Simulation summary

We ran scalar-relativistic MP2 on an isolated neutral Br–Mo atom pair (b = 0 trajectory on the lowest electronic state found, as a function of relative translational energy) (remark: not checked against measurements) and found that its internuclear separation at closest approach for E = 1000 eV is 0.632 Å and its internuclear separation at closest approach for E = 3000 eV is 0.4562 Å.
When an isolated pair of neutral Na and Si atoms (lowest electronic state found, head-on collision, by centre-of-mass energy) is calculated with scalar-relativistic ωB97M-V (remark: not checked against measurements), the internuclear separation at closest approach for E = 1000 eV is 0.3535 Å and the internuclear separation at closest approach for E = 3000 eV is 0.2173 Å.
When an isolated neutral Ar–Rb atom pair (b = 0 trajectory on the lowest electronic state found, as a function of relative translational energy) is calculated with scalar-relativistic r²SCAN (remark: not checked against measurements), the internuclear separation at closest approach for E = 1000 eV is 0.540 Å and the internuclear separation at closest approach for E = 3000 eV is 0.3662 Å.
When an isolated neutral Os–Pb atom pair (b = 0 trajectory on the lowest electronic state found, as a function of relative translational energy) is calculated with scalar-relativistic r²SCAN (remark: not checked against measurements; lacks spin-orbit coupling, which matters here), the internuclear separation at closest approach for E = 1 eV is 2.021 Å, the internuclear separation at closest approach for E = 3 eV is 1.946 Å, the internuclear separation at closest approach for E = 10 eV is 1.787 Å, the internuclear separation at closest approach for E = 30 eV is 1.573 Å and the internuclear separation at closest approach for E = 100 eV is 1.295 Å.
When an isolated pair of neutral Ag and La atoms (lowest electronic state found, head-on collision, by centre-of-mass energy) is calculated with scalar-relativistic MP2 (remark: not checked against measurements; less sure, as one determinant describes the pair poorly), the internuclear separation at closest approach for E = 3 eV is 1.974 Å, the internuclear separation at closest approach for E = 10 eV is 1.747 Å and the internuclear separation at closest approach for E = 30 eV is 1.499 Å.
When an isolated pair of neutral O and Pd atoms (lowest electronic state found, head-on collision, by centre-of-mass energy) is calculated with scalar-relativistic r²SCAN (remark: not checked against measurements), the internuclear separation at closest approach for E = 1000 eV is 0.4507 Å and the internuclear separation at closest approach for E = 3000 eV is 0.2929 Å.
We ran scalar-relativistic Hartree-Fock on an isolated neutral Cl–As atom pair (b = 0 trajectory on the lowest electronic state found, as a function of relative translational energy) (remark: not checked against measurements) and found that its internuclear separation at closest approach for E = 1000 eV is 0.517 Å and its internuclear separation at closest approach for E = 3000 eV is 0.3425 Å.
When an isolated pair of neutral Be and V atoms (lowest electronic state found, head-on collision, by centre-of-mass energy) is calculated with scalar-relativistic LDA (remark: not checked against measurements), the internuclear separation at closest approach for E = 1 eV is 1.571 Å, the internuclear separation at closest approach for E = 3 eV is 1.402 Å, the internuclear separation at closest approach for E = 10 eV is 1.103 Å, the internuclear separation at closest approach for E = 30 eV is 0.888 Å, the internuclear separation at closest approach for E = 100 eV is 0.666 Å and the internuclear separation at closest approach for E = 300 eV is 0.4586 Å.
We ran scalar-relativistic Hartree-Fock on an isolated neutral Xe–W atom pair (b = 0 trajectory on the lowest electronic state found, as a function of relative translational energy) (remark: not checked against measurements) and found that its internuclear separation at closest approach for E = 300 eV is 1.024 Å, its internuclear separation at closest approach for E = 1000 eV is 0.758 Å and its internuclear separation at closest approach for E = 3000 eV is 0.557 Å.
When an isolated neutral Cu–Re atom pair (b = 0 trajectory on the lowest electronic state found, as a function of relative translational energy) is calculated with scalar-relativistic CCSD(T) (remark: not checked against measurements; lacks spin-orbit coupling, which matters here), the internuclear separation at closest approach for E = 1 eV is 1.937 Å, the internuclear separation at closest approach for E = 3 eV is 1.806 Å and the internuclear separation at closest approach for E = 30 eV is 1.346 Å.
We ran scalar-relativistic ωB97M-V on an isolated neutral H–Sb atom pair (b = 0 trajectory on the lowest electronic state found, as a function of relative translational energy) (remark: not checked against measurements) and found that its internuclear separation at closest approach for E = 1000 eV is 0.204 Å and its internuclear separation at closest approach for E = 3000 eV is 0.109 Å.
We ran scalar-relativistic MP2 on an isolated neutral Ne–Hf atom pair (b = 0 trajectory on the lowest electronic state found, as a function of relative translational energy) (remark: not checked against measurements; lacks spin-orbit coupling, which matters here; less sure, as one determinant describes the pair poorly) and found that its internuclear separation at closest approach for E = 100 eV is 0.935 Å and its internuclear separation at closest approach for E = 300 eV is 0.711 Å.
When an isolated neutral F–La atom pair (b = 0 trajectory on the lowest electronic state found, as a function of relative translational energy) is calculated with scalar-relativistic r²SCAN (remark: not checked against measurements; r2SCAN's free La atom has a configuration that isn't the lowest in CCSD(T)), the internuclear separation at closest approach for E = 1 eV is 1.455 Å, the internuclear separation at closest approach for E = 3 eV is 1.410 Å, the internuclear separation at closest approach for E = 10 eV is 1.300 Å, the internuclear separation at closest approach for E = 30 eV is 1.138 Å, the internuclear separation at closest approach for E = 100 eV is 0.927 Å and the internuclear separation at closest approach for E = 300 eV is 0.721 Å.
When an isolated pair of neutral Ga and Tl atoms (lowest electronic state found, head-on collision, by centre-of-mass energy) is calculated with scalar-relativistic ωB97M-V (remark: not checked against measurements), the internuclear separation at closest approach for E = 300 eV is 0.924 Å, the internuclear separation at closest approach for E = 1000 eV is 0.681 Å and the internuclear separation at closest approach for E = 3000 eV is 0.502 Å.
When an isolated neutral H–Sr atom pair (b = 0 trajectory on the lowest electronic state found, as a function of relative translational energy) is calculated with scalar-relativistic MP2 (remark: not checked against measurements; less sure, as one determinant describes the pair poorly), the internuclear separation at closest approach for E = 30 eV is 0.776 Å.
We ran scalar-relativistic MP2 on an isolated pair of neutral Tc and Tl atoms (lowest electronic state found, head-on collision, by centre-of-mass energy) (remark: not checked against measurements; lacks spin-orbit coupling, which matters here) and found that its internuclear separation at closest approach for E = 1 eV is 2.195 Å, its internuclear separation at closest approach for E = 3 eV is 2.029 Å, its internuclear separation at closest approach for E = 10 eV is 1.785 Å, its internuclear separation at closest approach for E = 30 eV is 1.538 Å and its internuclear separation at closest approach for E = 100 eV is 1.245 Å.
We ran scalar-relativistic ωB97M-V on an isolated neutral C–Cl atom pair (b = 0 trajectory on the lowest electronic state found, as a function of relative translational energy) (remark: not checked against measurements) and found that its internuclear separation at closest approach for E = 1000 eV is 0.308 Å and its internuclear separation at closest approach for E = 3000 eV is 0.1786 Å.
We ran scalar-relativistic MP2 on an isolated neutral Sb–Au atom pair (b = 0 trajectory on the lowest electronic state found, as a function of relative translational energy) (remark: not checked against measurements) and found that its internuclear separation at closest approach for E = 1 eV is 1.981 Å, its internuclear separation at closest approach for E = 3 eV is 1.899 Å, its internuclear separation at closest approach for E = 10 eV is 1.736 Å, its internuclear separation at closest approach for E = 30 eV is 1.532 Å, its internuclear separation at closest approach for E = 100 eV is 1.274 Å and its internuclear separation at closest approach for E = 300 eV is 1.024 Å.
We ran scalar-relativistic r²SCAN on an isolated neutral La–Lu atom pair (b = 0 trajectory on the lowest electronic state found, as a function of relative translational energy) (remark: not checked against measurements) and found that its internuclear separation at closest approach for E = 300 eV is 0.993 Å, its internuclear separation at closest approach for E = 1000 eV is 0.745 Å and its internuclear separation at closest approach for E = 3000 eV is 0.552 Å.
When an isolated neutral O–Mg atom pair (b = 0 trajectory on the lowest electronic state found, as a function of relative translational energy) is calculated with scalar-relativistic Hartree-Fock (remark: not checked against measurements), the internuclear separation at closest approach for E = 1 eV is 1.442 Å, the internuclear separation at closest approach for E = 3 eV is 1.349 Å, the internuclear separation at closest approach for E = 10 eV is 1.180 Å, the internuclear separation at closest approach for E = 30 eV is 0.975 Å, the internuclear separation at closest approach for E = 100 eV is 0.678 Å and the internuclear separation at closest approach for E = 300 eV is 0.4777 Å.
When an isolated neutral Ga–Re atom pair (b = 0 trajectory on the lowest electronic state found, as a function of relative translational energy) is calculated with scalar-relativistic r²SCAN (remark: not checked against measurements; lacks spin-orbit coupling, which matters here), the internuclear separation at closest approach for E = 1 eV is 1.877 Å, the internuclear separation at closest approach for E = 3 eV is 1.782 Å, the internuclear separation at closest approach for E = 10 eV is 1.604 Å, the internuclear separation at closest approach for E = 30 eV is 1.387 Å and the internuclear separation at closest approach for E = 100 eV is 1.117 Å.
We ran scalar-relativistic LDA on an isolated neutral Ta–Re atom pair (b = 0 trajectory on the lowest electronic state found, as a function of relative translational energy) (remark: not checked against measurements; lacks spin-orbit coupling, which matters here) and found that its internuclear separation at closest approach for E = 1 eV is 1.619 Å, its internuclear separation at closest approach for E = 3 eV is 1.587 Å, its internuclear separation at closest approach for E = 10 eV is 1.507 Å, its internuclear separation at closest approach for E = 30 eV is 1.375 Å and its internuclear separation at closest approach for E = 100 eV is 1.177 Å.
When an isolated pair of neutral Kr and Re atoms (lowest electronic state found, head-on collision, by centre-of-mass energy) is calculated with scalar-relativistic r²SCAN (remark: not checked against measurements; lacks spin-orbit coupling, which matters here), the internuclear separation at closest approach for E = 1 eV is 2.465 Å, the internuclear separation at closest approach for E = 3 eV is 2.114 Å, the internuclear separation at closest approach for E = 10 eV is 1.766 Å, the internuclear separation at closest approach for E = 30 eV is 1.480 Å and the internuclear separation at closest approach for E = 100 eV is 1.185 Å.
We ran scalar-relativistic MP2 on an isolated neutral Ti–Os atom pair (b = 0 trajectory on the lowest electronic state found, as a function of relative translational energy) (remark: not checked against measurements; lacks spin-orbit coupling, which matters here) and found that its internuclear separation at closest approach for E = 100 eV is 1.037 Å.
We ran scalar-relativistic MP2 on an isolated pair of neutral P and Sr atoms (lowest electronic state found, head-on collision, by centre-of-mass energy) (remark: not checked against measurements) and found that its internuclear separation at closest approach for E = 1000 eV is 0.523 Å and its internuclear separation at closest approach for E = 3000 eV is 0.3461 Å.
We ran scalar-relativistic LDA on an isolated neutral Kr–Cs atom pair (b = 0 trajectory on the lowest electronic state found, as a function of relative translational energy) (remark: not checked against measurements) and found that its internuclear separation at closest approach for E = 1 eV is 2.671 Å, its internuclear separation at closest approach for E = 3 eV is 2.369 Å, its internuclear separation at closest approach for E = 10 eV is 2.003 Å, its internuclear separation at closest approach for E = 30 eV is 1.649 Å, its internuclear separation at closest approach for E = 100 eV is 1.270 Å and its internuclear separation at closest approach for E = 300 eV is 0.961 Å.
When an isolated neutral Cr–Sr atom pair (b = 0 trajectory on the lowest electronic state found, as a function of relative translational energy) is calculated with scalar-relativistic ωB97M-V (remark: not checked against measurements), the internuclear separation at closest approach for E = 1000 eV is 0.575 Å and the internuclear separation at closest approach for E = 3000 eV is 0.3959 Å.
We ran scalar-relativistic r²SCAN on an isolated pair of neutral V and Zn atoms (lowest electronic state found, head-on collision, by centre-of-mass energy) (remark: not checked against measurements; r2SCAN's free V atom has a configuration that isn't the lowest in CCSD(T)) and found that its internuclear separation at closest approach for E = 1 eV is 1.991 Å, its internuclear separation at closest approach for E = 3 eV is 1.798 Å, its internuclear separation at closest approach for E = 10 eV is 1.509 Å, its internuclear separation at closest approach for E = 30 eV is 1.240 Å and its internuclear separation at closest approach for E = 100 eV is 0.967 Å.
When an isolated neutral Na–Kr atom pair (b = 0 trajectory on the lowest electronic state found, as a function of relative translational energy) is calculated with scalar-relativistic MP2 (remark: not checked against measurements), the internuclear separation at closest approach for E = 1 eV is 2.260 Å, the internuclear separation at closest approach for E = 3 eV is 1.938 Å, the internuclear separation at closest approach for E = 10 eV is 1.601 Å, the internuclear separation at closest approach for E = 30 eV is 1.279 Å, the internuclear separation at closest approach for E = 100 eV is 0.929 Å and the internuclear separation at closest approach for E = 300 eV is 0.693 Å.
When an isolated pair of neutral Na and Br atoms (lowest electronic state found, head-on collision, by centre-of-mass energy) is calculated with scalar-relativistic Hartree-Fock (remark: not checked against measurements), the internuclear separation at closest approach for E = 1000 eV is 0.4606 Å and the internuclear separation at closest approach for E = 3000 eV is 0.3028 Å.
We ran scalar-relativistic MP2 on an isolated Ru⁰–Ru⁰ atom pair (b = 0 trajectory on the lowest electronic state found, as a function of relative translational energy) (remark: not checked against measurements; less sure, as one determinant describes the pair poorly; far from CCSD(T), as second order isn't enough) and found that its internuclear separation at closest approach for E = 10 eV is 1.451 Å and its internuclear separation at closest approach for E = 30 eV is 1.318 Å.
When an isolated neutral Fe–Ru atom pair (b = 0 trajectory on the lowest electronic state found, as a function of relative translational energy) is calculated with scalar-relativistic PBE0 (remark: not checked against measurements), the internuclear separation at closest approach for E = 1 eV is 1.704 Å, the internuclear separation at closest approach for E = 3 eV is 1.587 Å, the internuclear separation at closest approach for E = 10 eV is 1.405 Å, the internuclear separation at closest approach for E = 30 eV is 1.223 Å, the internuclear separation at closest approach for E = 100 eV is 1.004 Å and the internuclear separation at closest approach for E = 300 eV is 0.799 Å.